Computed values

m-hafnium oxide, Sn_{Hf}-Sr_{Hf} associate, charge -1, spin 1/2, about C1 symmetry, nucleus: Hf with 7 O at 2.03 to 2.29 Å, 2.14 Å from the atom with the most spin
functional: HSE
remark: this charge is never the stable one; the isotropic part lacks core polarization
isotropic ¹⁷⁷Hf hyperfine coupling a: -5.79 MHz
axial ¹⁷⁷Hf hyperfine coupling b (A∥ = a + 2b): 1.38 MHz